Calculated properties

We ran PBEsol on Zr4Pt2NiPd (space group Pm) and found that its calculated band gap is 0.00 eV.